| crystal | symmetry | theory | calculated E$_{gap}$ [eV] |
|---|---|---|---|
| HfTiZr2Pt2Si6 | Cm | HSE06 | 0.00 |